r2SCAN predicts that tetragonal TiFeCo$_{4}$Si$_{2}$ (P4/mmm) has a site magnetic moment (max.) of 3.10 μ_B, a saturation magnetic polarisation J$_{s}$ of 1.03 T, a magnitude of the spin polarisation P at the Fermi energy of 100 % and a ferromagnetic stabilization energy relative to the lowest competing magnetic order of 13 meV per magnetic atom.
r2SCAN predicts that rhombohedral AlCrN$_{2}$ (R$\bar{3}$m) has a mass density of 5.18 g/cm^3, an energy above the convex hull of competing phases of 91 meV atom⁻¹ and an energy of cohesion of 5.32 eV atom⁻¹.